First-principles data

- wurtzite zinc monoxide in P6₃mc, Na–Si defect pair (Na_Zn–Si_Zn), charge +1, atom: O with 1 Si at 1.63 Å, 2 Zn at 2.07 to 2.09 Å and 1 Na at 2.26 Å, 1.6 Å from the defect: HSE06 ΔSCF on r2SCAN geometries (remark: such values missed their lab check) ΔEB(O 1s) relative to the perfect crystal 1.51 eV
- (0001) surface of β-Si₃N₄ with NH₂ and NH coverages of 6.0 and 6.0 nm⁻², O atom (bonded to H and C; accepting an H bond from N, donating an H bond to O) of intact adsorbed hexafluoroacetylacetone (enol), coverage 0.67 per nm²: r2SCAN ΔSCF on r2SCAN+rVV10 geometries (remark: not checked against measurements; at best metastable, as a reacted form is lower) core-level O 1s binding-energy shift (relative to O bonded to H and C in gaseous Hhfac) -4.41 eV, initial-state part of the O 1s shift (relative to O bonded to H and C in gaseous Hhfac) -3.49 eV, final-state (screening) part of the O 1s shift (relative to O bonded to H and C in gaseous Hhfac) -0.92 eV
- amorphous Al2O3 on amorphous InGaZn4O7, O atom (bonded to 3 Al at 1.82 to 1.96 Å; 4.5 Å from the defect's centre; 5.3 Å into the amorphous Al2O3 from the interface) at an O vacancy (charge 0; 5.1 Å into the amorphous Al2O3 from the interface) in a stack: PBEsol ΔSCF on HSE06 geometries (remark: atoms' shifts narrowly missed their lab check; one small model of the interface) change in the same atom's O 1s binding energy on introducing the defect -0.02 eV, initial-state O 1s binding energy shift relative to the same atom in the defect-free structure -0.04 eV, O 1s ΔBE, final-state part (with defect minus without, same atom) 0.02 eV
- model 2 of the SiO₂/Si(001) interface, O atom (bonded to 2 Si at 1.61 to 1.72 Å with an angle of 146°; 3.3 Å from the defect's centre; 0.8 Å into the Si from the interface) at interstitial H (charge -1; 3.1 Å into the Si from the interface) in a stack: HSE06 ΔSCF (remark: atoms' shifts narrowly missed their lab check; one small model of the interface) change in the same atom's O 1s binding energy on introducing the defect -1.14 eV
- Ir(111) surface with a 1/4 ML (2×2) oxygen overlayer in fcc hollow sites, O atom (in OH; bonded to H, and to Ir of the surface; accepting an H bond from O) of reacted H2O2 (split into 2 × OH (on Ir)), coverage 0.98 per nm²: RPBE ΔSCF on r2SCAN+rVV10 geometries (remark: not checked against measurements; other products may be lower) O 1s CLS (ref. O bonded to H and O in gaseous H₂O₂, work function of the adsorbate-free surface added) -5.14 eV
- a-In₂O₃, O atom (neighbours In at 2.08 Å (which has 6 O), In at 2.15 Å (5 O), In at 2.16 Å (5 O), In at 2.26 Å (6 O)), defect-free, quenched sample 1: LAK ΔSCF on r2SCAN geometries (remark: not checked against measurements; a learned potential made the glass) O 1s BE shift vs. mean O BE of the defect-free film -0.08 eV
- clean Rh(111), O atom (bonded to C) of intact adsorbed COS, coverage 1.01 per nm²: RPBE ΔSCF on r2SCAN+rVV10 geometries (remark: not checked against measurements; at best metastable, as a reacted form is lower) O 1s core-electron binding energy shift (ΔCEBE) relative to O bound to C in an isolated COS molecule once the adsorbate-free substrate's work function is added -2.80 eV
- monoclinic HfO₂(010) sandwiched between TiN(001) electrodes with an excess of 3.7 O atoms/nm², O atom (bonded to 1 Ti at 1.77 Å and 1 Hf at 1.93 Å with an angle of 145°; 2.9 Å from the defect's centre; 1.8 Å into the monoclinic HfO2(010) from the electrode's outer plane) at Al on Hf's site (3.3 Å into the monoclinic HfO2(010) from the electrode's outer plane) in a stack: LAK ΔSCF on r2SCAN geometries (remark: atoms' shifts narrowly missed their lab check; one small model of the interface) change in the same atom's O 1s binding energy on introducing the defect -0.71 eV
- Si₄O₅N₂/Si(001) interface, O atom (bonded to 2 Si at 1.63 to 1.65 Å with an angle of 121°; 3.4 Å from the defect's centre; 1.8 Å into the Si from the interface) at a Si dangling bond (backed by three Si, a model of the Pb1 centre) (charge 0; spin moment 1 μB; 1.1 Å into the Si from the interface) in a stack: HSE06 ΔSCF (remark: atoms' shifts narrowly missed their lab check; one small model of the interface; the mean of any spin-split line; includes this model's interface dipole) O 1s binding energy shift relative to the average inside the defect-free amorphous Si₄O₅N₂ -1.46 eV
- a-InGaZnO₄, O atom (neighbours Ga at 1.90 Å (which has 3 O), In at 2.12 Å (5 O), In at 2.12 Å (5 O); 3.16 Å from the defect) at an O vacancy holding one H (charge -1; as H on metal; the missing O was bonded to 2 In and 1 Ga; nearest metals In at 1.9 Å, In at 2.5 Å, Ga at 3.1 Å, Ga at 3.7 Å and Ga at 3.8 Å): LAK ΔSCF on r2SCAN geometries (remark: not checked against measurements; a learned potential made the glass; it may ionize in a larger cell; metals trap two of the electrons, and in HSE06 such forms are almost never as stable as charge +1; without the cell's charged background, about 0.2 eV higher per unit of positive charge) O 1s BE shift vs. mean O BE of the defect-free film -0.87 eV
- Si₀.₅Ge₀.₅(100)(2×1) surface with one hydrogen atom bonded to each end of every dimer, O atom (in O2; bonded to O, and to Si of the surface) of reacted O3 (split into O (on Si) and O2 (on Ge and Si)), coverage 0.82 per nm²: PBEsol ΔSCF on r2SCAN+rVV10 geometries (remark: not checked against measurements; one random arrangement of the alloy; other products may be lower; less sure, as electrons probably drifted into a level that the hole pulls down) core-level O 1s binding-energy shift (relative to O bonded to 2 O in gaseous O3) -10.17 eV
- a-In-Zn-O (cation ratio In:Zn = 1:1), O atom (neighbours Zn at 1.92 Å (which has 4 O), Zn at 1.92 Å (4 O), In at 2.24 Å (5 O), In at 2.44 Å (6 O)), defect-free, quenched sample 2: HSE06 ΔSCF on r2SCAN geometries (remark: not checked against measurements; a learned potential made the glass) O 1s BE shift vs. mean O BE of the defect-free film 0.15 eV
- amorphous 5:1:3 indium-gallium-zinc oxide, O atom (of a hydroxyl; neighbours In at 2.18 Å (which has 6 O), In at 2.19 Å (6 O), In at 2.27 Å (5 O); H at 0.984 Å; 0.98 Å from the defect) at interstitial H (charge +1; as a hydroxyl; nearest metals In at 2.3 Å, In at 2.5 Å, In at 2.6 Å, Ga at 2.6 Å and In at 3.2 Å): r2SCAN ΔSCF (remark: a learned potential made the glass; without the cell's charged background, about 0.2 eV higher per unit of positive charge) O 1s BE shift vs. mean O BE of the defect-free film 2.03 eV
- amorphous SiO₂ surface at a coverage of 4.1 F atoms per nm², O atom (in C3H6O; bonded to C, and to Si of the surface) of reacted acetone (inserted into a surface Si-O bond), coverage 0.69 per nm²: PBEsol ΔSCF on r2SCAN+rVV10 geometries (remark: not checked against measurements; one small patch, and a learned potential made the glass; the surface is metastable, as it has a lower form; other products may be lower) core-level O 1s binding-energy shift (relative to O bonded to C in gaseous acetone) 0.39 eV
- bare α-Al2O3(0001), O atom (in C3H9OSi; bonded to C and Si, and to Al of the surface) of reacted SiMe3(OMe) (split into C3H9OSi (on Al and O) and CH3 (on Al)), coverage 0.73 per nm²: HSE06 ΔSCF on r2SCAN+rVV10 geometries (remark: not checked against measurements; other products may be lower) core-level O 1s binding-energy shift (relative to O bonded to C and Si in gaseous SiMe3(OMe)) 1.02 eV
- hydroxyl-covered monoclinic HfO₂(1̄11) with OH densities of 2.3 nm⁻² (terminal) and 2.3 nm⁻² (bridging), O atom (in C9H24HfN3O3; bonded to 2 O, and to Hf of the surface) of the adsorbed product of the step O-Hf(NEtMe)3* + O3 → O-Hf(NEtMe)2(NMeCHMe-OOOH)* (earlier: Hf(NEtMe)4 binds at O-H and loses NEtMe as HNEtMe), coverage 0.76 per nm²: HSE06 ΔSCF on r2SCAN+rVV10 geometries (remark: not checked against measurements; the product may have lower forms; less sure, as electrons probably drifted into a level that the hole pulls down) core-level O 1s binding-energy shift (relative to O bonded to 2 O in gaseous O3) -6.84 eV
- amorphous HfO2 between W(110) electrodes, O atom (bonded to 4 Hf at 2.18 to 2.25 Å; 4.1 Å into the amorphous HfO2 from the electrode's outer plane) in a stack: LAK ΔSCF on r2SCAN geometries (remark: atoms' shifts narrowly missed their lab check; one small model of the interface; the stack has a lower, rebuilt form; the shift's zero is unsure by a few tenths of an eV) O 1s BE shift (reference: mean peak position in amorphous HfO₂, 3–5.5 Å from the metal) 0.14 eV
- amorphous In-Ga-Zn oxide (In:Ga:Zn = 2:2:1), O atom (neighbours Ga at 1.80 Å (which has 4 O), Ga at 1.80 Å (4 O); 2.92 Å from the defect) at interstitial H (charge -1; as H on metal; nearest metals Ga at 1.7 Å, Zn at 1.8 Å, Zn at 2.7 Å, Ga at 3.0 Å and Ga at 3.1 Å): LAK ΔSCF on r2SCAN geometries (remark: not checked against measurements; a learned potential made the glass; usually not the lowest form at this charge; without the cell's charged background, about 0.2 eV higher per unit of positive charge) O 1s BE shift vs. mean O BE of the defect-free film -0.24 eV
- SiO₂ on the Si₃N₄ substrate, O atom (bonded to 2 Si at 1.67 to 1.68 Å and 1 Na at 2.56 Å; bonded to the added Na; 4.1 Å into the amorphous SiO2 from the interface) at interstitial Na (charge +1; 2.9 Å into the amorphous SiO2 from the interface) in a stack: HSE06 ΔSCF (remark: atoms' shifts narrowly missed their lab check; one small model of the interface) O 1s binding energy shift relative to the average inside the defect-free amorphous SiO₂ 1.10 eV
- W(001)/orthorhombic Hf₀.₅Zr₀.₅O₂/W(001) stack, O atom (bonded to 2 Hf at 2.10 to 2.14 Å and 2 W at 2.17 Å; 1.5 Å into the orthorhombic Hf0.5Zr0.5O2 from the electrode's outer plane that the polarization points towards) in a stack: r2SCAN ΔSCF (remark: atoms' shifts narrowly missed their lab check; one small model of the interface; the shift's zero is unsure by a few tenths of an eV) shift in oxygen 1s binding energy from the average for orthorhombic-phase Hf₀.₅Zr₀.₅O₂ lying 3 to 5.5 Å from the metal electrode 0.06 eV
- monoclinic zirconium(IV) oxide in P2₁/c, Ag substituting for Zr (Ag_Zr), charge -1, atom: O with 3 Zr at 2.05 to 2.18 Å, 3.0 Å from the defect: HSE06 ΔSCF on r2SCAN geometries (remark: such values missed their lab check) oxygen 1s core-electron binding energy minus its value at the same site in the defect-free lattice -0.96 eV, ΔEB(O 1s) relative to the perfect-crystal O site average -0.71 eV
- SiO₂ film on a relaxed Si₀.₅Ge₀.₅(001) substrate, O atom (bonded to 2 Si at 1.59 to 1.66 Å with an angle of 134°; 3.4 Å from the defect's centre; 1.5 Å into the amorphous SiO2 from the interface) at a Ge dangling bond (backed by two Si and one Ge) (charge -1; 0.3 Å into the Si0.5Ge0.5 from the interface) in a stack: r2SCAN ΔSCF on HSE06 geometries (remark: atoms' shifts narrowly missed their lab check; one small model of the interface; the alloy is an ordered stand-in) O 1s binding energy shift relative to the average inside the defect-free amorphous SiO₂ -1.54 eV
- Ru(0001), with a quarter layer of O in hcp hollows (2×2), O atom (bonded to Ru, and to 2 Ru of the surface) of intact adsorbed RuO4, coverage 0.99 per nm²: PBEsol ΔSCF on r2SCAN+rVV10 geometries (remark: not checked against measurements; partly dissociated, with a bond stretched by over 18%; at best metastable, as a reacted form is lower) O 1s core-electron binding energy shift (ΔCEBE) relative to O bound to Ru in an isolated RuO₄ molecule once the adsorbate-free substrate's work function is added -3.83 eV
- HfO₂ with an interfacial layer of SiO₂ on Si₀.₇₅Ge₀.₂₅(001) strained to match silicon, O atom (bonded to 2 Si at 1.62 Å with an angle of 147°; 2.5 Å into the amorphous SiO2 from the Si0.75Ge0.25/SiO2 interface at the channel's upper face) in a stack: PBEsol ΔSCF on HSE06 geometries (remark: atoms' shifts narrowly missed their lab check; one small model of the interface; the alloy is an ordered stand-in) O 1s binding energy shift with respect to the average peak position within the amorphous SiO₂ on the upper surface of the channel 0.01 eV, ΔE_init(O 1s) relative to the mean binding energy inside the a-SiO₂ on the channel's upper face -0.03 eV, O 1s CLS, final-state part (ref. mean line inside a-SiO₂ on top channel face) 0.04 eV
- clean NiAl(110) surface, O atom (bonded to C, and to Al of the surface) of intact adsorbed acetic acid, coverage 1.08 per nm²: r2SCAN ΔSCF on r2SCAN+rVV10 geometries (remark: not checked against measurements; at best metastable, as a reacted form is lower) O 1s core-electron binding energy shift (ΔCEBE) relative to O bound to C in an isolated AcOH molecule once the adsorbate-free substrate's work function is added -0.59 eV, O 1s CLS in the initial-state approximation, relative to O bonded to C in gas-phase AcOH, after addition of the adsorbate-free slab's work function 2.38 eV, screening term in ΔEB(O 1s) relative to C-bound O in AcOH(g), with the adsorbate-free work function φ added to the Fermi-referenced EB -2.97 eV
- a-Al₂O₃-coated a-Si₃N₄, O atom (bonded to 2 Al at 1.68 to 1.71 Å with an angle of 126°; 2.4 Å into the amorphous Al2O3 from the interface) in a stack: r2SCAN ΔSCF on HSE06 geometries (remark: atoms' shifts narrowly missed their lab check; one small model of the interface) O 1s XPS peak shift towards higher binding energy from the average position inside the amorphous Al₂O₃ -1.56 eV
- hexagonal lanthanum sesquioxide, H–H defect pair (Hᵢ–Hᵢ), charge +2, on the O site with 4 La at 2.37 to 2.45 Å, atom: O with 1 H at 0.99 Å, 6 La at 2.64 to 3.05 Å and 1 O at 2.68 Å, 1.0 Å from the defect: HSE06 ΔSCF on r2SCAN geometries (remark: such values missed their lab check) oxygen 1s core-electron binding energy minus its value at the same site in the defect-free lattice 2.64 eV, ΔEB(O 1s) relative to the perfect-crystal O site average 2.38 eV
- a-ZrO₂-coated a-Al₂O₃, O atom (bonded to 1 Al at 1.85 Å and 2 Zr at 2.04 to 2.15 Å; 2.9 Å from the defect's centre; 1.7 Å into the amorphous ZrO2 from the interface) at an O vacancy (charge 0; 3.1 Å into the amorphous ZrO2 from the interface) in a stack: r2SCAN ΔSCF on HSE06 geometries (remark: atoms' shifts narrowly missed their lab check; one small model of the interface; includes a wider rearrangement of the stack) O 1s binding energy shift relative to the average inside the defect-free amorphous ZrO₂ 0.69 eV
- amorphous 5:1:6 indium-gallium-zinc oxide, O atom (of a hydroxyl; neighbours In at 2.16 Å (which has 6 O), Zn at 2.16 Å (5 O), Zn at 2.18 Å (5 O); H at 0.966 Å; 0.97 Å from the defect) at interstitial H (charge +1; as a hydroxyl; nearest metals Zn at 2.6 Å, Zn at 2.6 Å, In at 2.6 Å, Zn at 2.8 Å and Zn at 2.8 Å): HSE06 ΔSCF on r2SCAN geometries (remark: a learned potential made the glass; includes a lasting rearrangement of the glass; without the cell's charged background, about 0.2 eV higher per unit of positive charge) O 1s BE shift vs. mean O BE of the defect-free film 1.23 eV
- amorphous In-Ga-Zn oxide (In:Ga:Zn = 2:1:1), O atom (of a hydroxyl; neighbours Zn at 1.99 Å (which has 4 O), In at 2.23 Å (6 O), In at 2.35 Å (7 O); H at 0.969 Å; 0.97 Å from the defect) at interstitial H (charge -1; as a hydroxyl; nearest metals Zn at 2.3 Å, In at 2.6 Å, In at 2.7 Å, In at 3.0 Å and In at 3.0 Å): HSE06 ΔSCF on r2SCAN geometries (remark: a learned potential made the glass; it may ionize in a larger cell; metals trap two of the electrons, and in HSE06 such forms are almost never as stable as charge +1; without the cell's charged background, about 0.2 eV higher per unit of positive charge) O 1s BE shift vs. mean O BE of the defect-free film 1.73 eV
- beta-Ga2O3 in C2/m, N on O's site next to N on O's site, charge 0, on the O site with 3 Ga at 1.84 to 1.94 Å, atom: O with 4 Ga at 1.87 to 2.10 Å, 2.7 Å from the defect: HSE06 ΔSCF on r2SCAN geometries (remark: such values missed their lab check) oxygen 1s core-electron binding energy minus its value at the same site in the defect-free lattice -0.15 eV, ΔEB(O 1s) relative to the perfect-crystal O site average -0.05 eV
- a-Al₂O₃-coated a-SiO₂, O atom (bonded to 1 H at 0.98 Å and 2 Al at 1.76 to 1.92 Å; bonded to the added H; 5.6 Å into the amorphous Al2O3 from the interface) at interstitial H (charge +1; 5.1 Å into the amorphous Al2O3 from the interface) in a stack: PBEsol ΔSCF on HSE06 geometries (remark: atoms' shifts narrowly missed their lab check; one small model of the interface; includes a wider rearrangement of the stack) change in the same atom's O 1s binding energy on introducing the defect 2.30 eV, initial-state O 1s binding energy shift relative to the same atom in the defect-free structure 1.82 eV, O 1s ΔBE, final-state part (with defect minus without, same atom) 0.48 eV